Within RPBE//r2SCAN+rVV10, the reaction Hf(OCH3)* + 3 F* → Hf vacancy + HfF3(OCH3)(g) at a top Hf atom (originally bonded to 6 F) on (-111)-oriented HfF4 surface (1.78 nm² surface cell) (remark: not checked against measurements) is found to have an energy cost of releasing the etch product from the surface into the gas phase of 1.32 eV.

Within optB88-vdW//rev-vdW-DF2, the reaction Ru(cyclo[CCHCHCHCH])(Cp)* → Ru(Cp)* + cyclo[CCHCHCHCH]* on Al/Ru-terminated RuAl(110) (remark: the same calculation in rev-vdW-DF2 missed its lab check; an adsorbate's ring lies on the surface, and has nearly left its metal; the barrier may be too low, as DFT didn't follow the whole path) is found to have an activation barrier relative to the adsorbed reactant of 0.75 eV.

BH2OC(CF3)(CHC(CF3)(O))(a) → BHOC(CF3)(CHC(CF3)(O))(a) + H(a) on rhodium(211) was studied in r2SCAN+rVV10//rev-vdW-DF2 (remark: the same calculation in rev-vdW-DF2 missed its lab check; a lower, chelated state may have been missed; the slab's lower magnetic state isn't used), where its activation barrier relative to the adsorbed reactant equals 0.24 eV.

Within HSE06, H-decorated O vacancy near the interface of amorphous HfO2 on amorphous InGaZnO4 (6.3 angstroms inside the InGaZnO4 (amorphous) from interface 1) (remark: one site in one model; the passivant doesn't stay bonded at the defect; its depth differs with its charge) is found to have a net magnetic moment (spin only) in charge state +3 of 0.00 Bohr magnetons, a minimum bond length at the H atom (H–O bond), charge state +3 of 0.976 Å and a q_IAO(H), charge state +3 of 0.38 e.